Computed values

At the mTASK level, the point defect Zr_Ti (next to 1 C and 5 N) in orthorhombic Ti₃HfCN₃ [#38] (16.7% Zr substitution) shows a density of states within about 0.4 eV of the Fermi energy of 0.309 states/eV per atom.
According to PBEsol, triclinic Ca₆GaAu₇ [#1] (mid pair) has a density of states within about 0.4 eV of the Fermi energy of 0.479 states/eV per atom.
At the r2SCAN level, the point defect V_Sc⁰ in cubic ScNi₂Ga [#225] (supercell size: 32 atoms) shows a density of states within about 0.4 eV of the Fermi energy of 0.701 states/eV per atom.
According to LDA, La3Pt4Ge2 [C2/m] has a density of states within about 0.4 eV of the Fermi energy of 0.675 states/eV per atom.
At the r²SCAN-L level, cubic Sc₂MgGa [#225] shows a density of states within about 0.4 eV of the Fermi energy of 0.688 states/eV per atom.
According to r²SCAN+D3(BJ), the point defect P_S (next to 3 W) in orthorhombic W₃VS₆Se₂ [#44] (1 in every 12 substituted) has a density of states within about 0.4 eV of the Fermi energy of 0.406 states/eV per atom.
According to r2SCAN, the point defect Sn_Al in cubic TiMnFeAl [#216] (1 in every 8 substituted) (remark: doubtful) has a density of states within about 0.4 eV of the Fermi energy of 0.557 states/eV per atom, a spin polarization P close to the Fermi level of -11.43 %, a total spin moment ms of the cell of 33.58 μB and a largest local magnetic moment (spin contribution) of 3.398 μB.
According to MVS, a neutral S-on-Se antisite (site 2 of 3) in Ta2Mo2S5Se3 [P3m1] (48-atom cell) (remark: doubtful: the cells may differ in a second way, such as a distortion that only some of them made, so their differences needn't come from the stated change) has a density of states within about 0.4 eV of the Fermi energy of 0.322 states/eV per atom.
At the PBEsol level, Mn2Fe3Co2Ni3 [Pm] shows a density of states within about 0.4 eV of the Fermi energy of 1.269 states/eV per atom, a spin polarization P close to the Fermi level of 11.59 % and a largest local magnetic moment (spin contribution) of 2.381 μB.
At the r2SCAN level, the point defect V_Zn⁰ in trigonal Y₃Rh₂AuZn₃ [#157] (supercell size: 27 atoms) shows a density of states within about 0.4 eV of the Fermi energy of 0.554 states/eV per atom.
According to PBEsol, orthorhombic MnCoSi [#62] (remark: doubtful: the average over energy may be far from the value at the Fermi level itself, and can even change the other way) has a density of states within about 0.4 eV of the Fermi energy of 0.736 states/eV per atom.
At the HSE06 level, the point defect V_N⁰ (site 3 of 5) in triclinic Nb₆WC₂N₅ [#1] (supercell size: 28 atoms) shows a density of states within about 0.4 eV of the Fermi energy of 0.215 states/eV per atom.
At the BLYP level, the point defect Mo_Hf in hexagonal Hf₃V₂Ge₃ [#193] (1 in every 12 substituted) shows a density of states within about 0.4 eV of the Fermi energy of 0.658 states/eV per atom.
According to LDA, the point defect P_S (site 7 of 7) in monoclinic Ta₂W₂S₇Se [#8] (1 in every 21 substituted) has a density of states within about 0.4 eV of the Fermi energy of 0.354 states/eV per atom.
At the HISS level, the point defect Au_Ti in Ti₂AlC MAX phase (1 in every 16 substituted) shows a density of states within about 0.4 eV of the Fermi energy of 0.333 states/eV per atom.
According to GFN1-xTB (tight binding), a freestanding sheet of NbMoS₄ (+4% in-plane biaxial strain) has a density of states within about 0.4 eV of the Fermi energy of 0.752 states/eV per atom.